Computed values

With HSE06-D3(BJ)//r2SCAN+rVV10, we obtain for the reaction [C8H18O3P]* + Mo(CO)6 → [C8H18O3P]Mo(CO)5* + CO at a full inhibitor layer of octylphosphonic acid (bound by OctPO3H2 + OH* → PC8H18O3* + H2O; 4.1 per nm²), less one molecule per cell, on amorphous SiO₂ with 4.1×10¹⁴ OH/cm² (surface cell area 1.45 nm²) (remark: not checked against measurements; one patch of a glass that a learned potential made; the reference layer relaxed to a lower form; the slab has a lower form) a reaction energy (from the separated reactants to the adsorbed products) of 1.22 eV.

With transition-state theory on rev-vdW-DF2//r2SCAN+rVV10, we obtain for the reaction TiI4 → TiI3* + I* at a full inhibitor layer of aniline (bound by aniline → C6H6N* + ½ H2; 4.5 per nm²), less one molecule per cell, on bare (100) face of TiN (A = 1.78 nm², P = 10 Pa) (remark: not checked against measurements; from a constrained structure, not a true saddle; its electronic state is in doubt; the top may be a constrained point on the way into the layer; with estimated vibrations) a Arrhenius activation energy of the reaction from the adsorbed state (400 °C) of 0.75 eV, a log10 of the rate constant of the reaction from the adsorbed state in s⁻¹ (400 °C) of 6.6 and a log10 of the forward rate per site in s⁻¹, ignoring the reverse reaction (400 °C) of -3.5.

With transition-state theory on r2SCAN+rVV10, we obtain for MoCl5 adsorbed on a full inhibitor layer of (dimethylamino)trimethylsilane (bound by SiMe3(NMe2) → SiC3H9* + C2H6N*; 1.1 per nm²), less one molecule per cell, on Ru(0001)-(2×2)-O (0.25 ML, hcp sites) (surface cell area 1.76 nm²) (remark: not checked against measurements; with estimated vibrations) a Arrhenius activation energy of molecular desorption (400 °C) of 4.61 eV, a log10 of the prefactor of molecular desorption in s⁻¹ (400 °C) of 18.8, a log10 of the rate constant of molecular desorption in s⁻¹ (250 °C) of -25.6, a log10 of the rate constant of molecular desorption in s⁻¹ (400 °C) of -15.7 and a log10 of the rate constant of molecular desorption in s⁻¹ (550 °C) of -9.5.

With r2SCAN+rVV10, we obtain for the reaction Hf(NMe2)4 → C8H23HfN4* + H* (by C-H scission; Hf(NMe2)4 = tetrakis(dimethylamido)hafnium) at a full inhibitor layer of butyltrihydroxysilane (bound by Si(nBu)(OH)3 → SiC4H11O3* + ½ H2; 5.4 per nm²) on clean tungsten (110) surface (surface cell area 1.48 nm²) (remark: not checked against measurements; from a constrained structure, not a true saddle; includes a rearrangement of the surface; other bonds change too; the inhibitors move aside, over an unknown barrier) a transition-state energy (relative to the separated reactants) of 7.73 eV, an activation barrier (from the adsorbed state) of 8.31 eV and a shift of the transition-state energy by the inhibitor (inhibited less uninhibited surface, each at its best site) of 11.35 eV.